Ca₂RuTaO₆ (space group C2/m, #12)
functional: PBEsol
calculated band gap E_g: 0.0 eV

Ba₄Cu (space group Fdd2, #43)
functional: PBEsol
calculated band gap E_g: 0.0 eV